formula & space group & functional & remark & ΔE_mix vs. Fm-3m SrF2 and Fm-3m HgF2 [meV per atom] \\
\hline
strontium mercury fluoride SrHg3F8 & Pm-3m, cubic & DFT (LDA) & doubtful: the cell and its end members may not have kept one structure & -4.336 \\